Calculated properties

Al2Ge2O7 (space group C2/m), at 9 GPa / r2SCAN / lattice parameter a: 5.895 Å / b: 8.147 Å / unit-cell edge length c: 4.787 Å / theoretical density: 4.598 g/cm³ / average nearest-neighbor distance: 1.751 Å / average of the 6 shortest interatomic distances from the Al site: 1.929 Å
Ag4NiIn3 (space group P2/m), +3% biaxial strain in the (100) plane / r2SCAN / lattice parameter a: 4.597 Å / b: 3.487 Å / unit-cell edge length c: 9.687 Å / theoretical density: 9.085 g/cm³ / average nearest-neighbor distance: 2.782 Å / shortest bond length from Ag to its first coordination sphere: 2.868 Å
MoCo2NiSi5 (space group Cm), +1% uniaxial strain along [001] / r2SCAN / lattice parameter a: 12.73 Å / b: 3.790 Å / unit-cell edge length c: 5.469 Å / theoretical density: 5.756 g/cm³ / average nearest-neighbor distance: 2.317 Å / shortest bond length from Ni to its first coordination sphere: 2.308 Å
B13P2 (space group R-3m) / r2SCAN / lattice parameter a: 6.072 Å / unit-cell edge length c: 12.65 Å / theoretical density: 2.497 g/cm³ / average nearest-neighbor distance: 1.764 Å [measured: a = 5.984, c = 11.85 Å (B4C type, rhombohedral, hexagonal axes), density 2.75 g/cm³ (X-ray)]